Computed values

Compound; Symmetry; Theory; Calculated minimum direct band gap (G0W0+SOC) [eV]; Calculated energy of the minimum direct gap above E_g in G₀W₀ with SO coupling [eV]
monoclinic Hg₃Te₂I₂; C2; G0W0@r2SCAN (with r2SCAN's spin-orbit coupling added); 2.40; 0.00
trigonal LuNaCs₂Cl₆; P-3m1; G0W0@r2SCAN (with r2SCAN's spin-orbit coupling added); 8.51; 0.07
BaTa2O6; Pbam; G0W0@r2SCAN (with r2SCAN's spin-orbit coupling added); 5.43; 0.66
B1 sodium iodide; -; G0W0@r2SCAN (with r2SCAN's spin-orbit coupling added); 5.90; 0.00
monoclinic Hg₃Te₂Se; C2; G0W0@r2SCAN (with r2SCAN's spin-orbit coupling added); 1.10; 0.06
tetragonal CsF₂; I4/mmm; G0W0@r2SCAN (with r2SCAN's spin-orbit coupling added); 4.28; 0.00
tetragonal Bi₂O₂ICl; P4mm; G0W0@r2SCAN (with r2SCAN's spin-orbit coupling added); 2.69; 0.23
rhombohedral Lu₂(CN₂)₃ (lutetium carbodiimide); R-3c; G0W0@r2SCAN (with r2SCAN's spin-orbit coupling added); 6.49; 0.13